compound, space group, case, functional, remark, result
Mg4STe3, "Pmn21, No. 31", -, HSE, -, unit-cell parameter a 8.871 Å; b 7.677 Å; c-axis length 7.186 Å
Zr4Fe2Pt2SbAs3, "C2, No. 5", -, HSE, -, Zr2FePtSb2–Zr2FePtAs2 mixing energy (I-42d endmembers as reference) 17.67 meV/atom
PbTi2SnO6, Amm2, "Zr substituting for Ti, 1 in 8", GW (G0W0@r2SCAN), -, calculated largest Eg near the Fermi energy 2.965 eV; calculated electronic gap between occupied and empty levels 2.965 eV
Zn3SeTe2, "P63mc, No. 186", -, HSE, -, unit-cell parameter a 4.236 Å; c-axis length 20.86 Å; ρ_calc 5.434 g/cm3; mean NN distance 2.562 Å; separation of the closest pair of atoms 2.473 Å
YScCu, "P4/nmm, No. 129", -, r²SCAN, -, average DOS within approximately ±0.2 eV of the Fermi level 1.171 states/eV per atom
KLiCd3O4, "Cm, No. 8", "Hg-for-Cd substitution (site 2 of 3), Hg doping level: 16.7%", HSEsol+SOC, -, calculated largest Eg near the Fermi energy 1.913 eV; calculated electronic gap between occupied and empty levels 1.913 eV
In2Ga2S3Se, "Cm, No. 8", "two-dimensional crystal, layer count 1", LDA, doubtful, VBM depth below vacuum 6.42 eV
InAl3AsSb3, "Cm, No. 8", -, HSE, -, enthalpy of formation -0.31 eV per atom